Computed values

At the HSE06-D3(BJ)//r2SCAN+rVV10 level, the reaction O-H* + SiPh(OMe)3 → O-SiPh(OMe)2* + MeOH (SiPh(OMe)3 = trimethoxy(phenyl)silane) on non-crystalline SiO$_2$ with 4.1 surface OH groups per square nanometer (1.45 nm² supercell) (remark: not checked against measurements; one patch of a glass that a learned potential made; the slab has a lower form) shows a final-state energy with products adsorbed, relative to reactants at infinite separation of -1.60 eV, a ΔE$_{rxn}$ (separated reactants → separated products) of -1.11 eV and an energy required to desorb the gaseous product of 0.49 eV.
At the r2SCAN level, an In atom (neighbours O at 2.02, 2.07, 2.12, 2.22 and 2.25 Å; nearest metal Ga at 3.07 Å; 2.33 Å from the defect) at an O vacancy (charge +2; the missing O was bonded to 3 In and 1 Zn; nearest metals In at 2.2 Å, In at 2.3 Å, In at 2.6 Å, Zn at 2.7 Å and Ga at 3.1 Å) in InGaZnO$_4$ quenched into the amorphous state at 3 K ps⁻¹ (remark: such values missed their lab check, which had only other elements; a learned potential made the glass) shows a C_Q (e²qQ/h) of ¹¹⁵In of 94 MHz and a η$_Q$ of 0.69.